| compound | case | functional | remark | Eb (positive if bound) vs. F_i at a depth of 8.8 Å in Ge, at EF = Ev(Ge) [eV] | E_bind w.r.t. interstitial F lying 8.8 Å into the Ge (mid-gap Fermi energy in Ge, positive for exothermic binding) [eV] | binding energy with respect to the fluorine interstitial 8.8 Å deep in the germanium (positive when bound) for a Fermi level at the germanium conduction band edge [eV] |
|---|---|---|---|---|---|---|
| Ge dangling bond (backed by two O and one Ge) with added F near the interface of GeO2 on Ge(001) (model 2) | 1.2 Å into the amorphous GeO2 from interface 1 | DFT (r2SCAN) | one site in one model; the site was built around H, so may be tight; a lower structure may be missing; not checked against measurements | 2.10 | 2.10 | 2.02 |